DFT results

Compound; Functional; Remark; log10(k_d/s⁻¹) for desorption at 200 °C; log10(k_d/s⁻¹) for desorption at 300 °C; log10(k_d/s⁻¹) for desorption at 400 °C
AlF3 on the (110) surface of molybdenum; detailed balance with unit sticking on rev-vdW-DF2; this method missed its lab check on binding energies; -3.6; -0.2; 2.2